Computed values

UAs2 (Pnma)
functional: DFT (PBEsol)
density of states within about 0.4 eV of the Fermi level: 1.877 states/eV per atom
spin polarisation near the Fermi level: 76.72 %
largest spin moment on one atom: 1.710 μB
measured: UAs2 (P4/nmm): ordered moment = 1.61 μB (for U, neutron diffraction)

Fe6 In2 Pb3 Sn1 (Imm2), under 9 GPa
functional: PBEsol+DMFT
remark: not the ground state
largest lasting moment of a d shell in the paramagnet: 1.631 μB
largest instantaneous moment of a d shell: 2.220 μB
mass enhancement of the quasiparticles: 4.245

Ba2 Br1 Sb1 (R-3m)
functional: DFT (PBEsol)
remark: doubtful: two programs disagree under PBEsol
volume: 40.5 Å³/atom

Ca1 Cl6 Mn1 (R-3)
functional: PET-OMat-S (machine-learned potential)
shear modulus (Hill average): 11.63 GPa
Young's modulus (Hill average): 28.78 GPa
elastic constant C11: 30.48 GPa
elastic constant C12: 4.66 GPa
elastic constant C13: 15.25 GPa
elastic constant C33: 41.72 GPa

As1 Mg1 P1 (C222), under +0.75% shear between [001] and [010]
functional: MACE-MPA-0 (machine-learned potential)
energy relative to the unstrained cell: 0.078 meV/atom
shear stress: 0.145 GPa

TiAu4 (I4/m), +2% biaxial strain in the (001) plane
functional: HSEsol
calculated band gap: 0.00 eV

Fe3 Mn3 Ni1 Pd1 (C2/m)
functional: PBEsol+DMFT
largest lasting moment of a d shell in the paramagnet: 3.319 μB
largest instantaneous moment of a d shell: 3.530 μB

Ca2 Cu1 O6 W1 (C2/m)
functional: r2SCAN meta-GGA
remark: doubtful
mean electron effective mass: 0.83 m_e

HfPtS3Te (P3m1), +4.5% uniaxial strain along [0001]
functional: r2SCAN+rVV10
mean transverse strain: -0.278 %

Hg2 Mg1 S2 Se4 Zn3 (Cm)
functional: DFT (PBEsol)
formation energy: -0.62 eV/atom

Ga4 N3 P1 (R3m)
functional: r2SCAN+rVV10
density of states within about 0.2 eV of the Fermi level: 0.050 states/eV per atom

Ga2CuAgO4 (P-6m2)
functional: HSE06 hybrid DFT
calculated smallest direct gap: 3.083 eV
shear modulus (Hill average): 53.84 GPa
Young's modulus (Hill average): 145.4 GPa
elastic constant C11: 251.6 GPa
elastic constant C12: 91.57 GPa
elastic constant C13: 87.34 GPa